| Compound | Symmetry | Case | Theory | Remark | Result |
|---|---|---|---|---|---|
| the reaction Ti(N(CH3)2)4(g) + 2 SiH3Cl(g) → TiSi2(s) + 2 HN(CH3)2(g) + 2 CH3NCH2(g) + 2 H2(g) + 2 HCl(g) | - | - | ωB97M-V with measured sublimation enthalpies and rev-vdW-DF2's formation energy of the solid | this method missed its lab check | reaction enthalpy at 298 K 2.71 eV |
| slab model of the orthorhombic Pca21 HfO2 (100) surface (free-standing, 6 cation layers) | - | polar axis c, 1×2 cell, bare, doped with 1 N for O and 1 F for O per 51 Å² cell, dopants in the outermost cation layer | r²SCAN+rVV10 | not checked against measurements; the k-mesh can miss a band edge | ionisation energy (face near the dopants) 7.16 eV; ionisation energy (far face) 7.64 eV; electron affinity (face near the dopants) 3.12 eV; electron affinity (far face) 3.61 eV; calculated band gap (counting any surface states) 4.0 eV |
| gaseous nPrNH2 | - | name: propylamine | binary-encounter-Bethe (BEB) theory on G0W0 levels//ωB97X-D3(BJ) | not checked against measurements | total electron-impact ionization cross section at 10 eV 0.0524 Å²; total electron-impact ionization cross section at 12 eV 0.295 Å²; total electron-impact ionization cross section at 15 eV 1.31 Å²; total electron-impact ionization cross section at 20 eV 3.84 Å²; total electron-impact ionization cross section at 30 eV 7.72 Å²; total electron-impact ionization cross section at 50 eV 10.9 Å² |
| InAs | F-43m | in shear on (110) along [001], other stresses relaxed | r²SCAN | this method missed its lab check | ideal shear strength (first peak of the true stress) 9.24 GPa; ratio of the ideal strength to the shear modulus 0.240 |